Computed values

When LaPd2O4(001) (I4_1/a, no. 88) (top layer half a plane of La, then 2 O) is calculated with r2SCAN, the work function is 4.59 eV. When the S_O–Zr_Hf complex in monoclinic hafnium dioxide is calculated with r2SCAN, the metastable transition level above valence band (+5/+4) is -0.25 eV, the metastable transition level above valence band (+4/+3) is 1.03 eV, the metastable transition level above valence band (+3/+2) is 0.25 eV, the metastable transition level above valence band (+2/+1) is 1.58 eV and the metastable transition level above valence band (+1/0) is 0.87 eV. When U2O2Te(101) (I4/mmm, no. 139) (top layer U, then O) is calculated with r2SCAN, the tensile surface stress averaged over directions is -0.1 N/m. We ran DD-RSH-CAM on the point defect V_O in Ba8In8O19 (Cm, no. 8) (Wyckoff site 4b, x = 0.22, y = 0.11, z = 0.26) (remark: further charges may be stable) and found that its transition level above valence band (+2/+1) is 0.89 eV, its transition level below conduction band (+2/+1) is 2.52 eV, its transition level above valence band (+1/0) is 1.49 eV, its transition level below conduction band (+1/0) is 1.93 eV, its transition level above valence band (0/-2) is 3.08 eV and its transition level below conduction band (0/-2) is 0.33 eV. When LaInTeO6(11-22) (P312, no. 149) (top layer O, then O, from the bulk band edges) is calculated with HSE06, the ionization potential is 8.19 eV. We ran r2SCAN on Nb3VS6(0001) (P6_322, no. 182) (top layer V, then 3 S and, on the other side, top layer 3 S, then 3 Nb) and found that its mean surface energy is 1.12 J/m² and its mean tensile surface stress averaged over directions is -0.1 N/m. We ran HSE06 on NpSeI (Pmmn, no. 59) and found that its calculated layer band gap is 2.44 eV. We ran r2SCAN on the Ge_Si–Si_N complex in β-silicon nitride (P6_3/m, no. 176) (remark: Ge_Si–Si_N(0) can rearrange into a lower defect; Ge_Si–Si_N can rearrange into a lower defect) and found that its metastable transition level above valence band (0/-1) is 1.62 eV.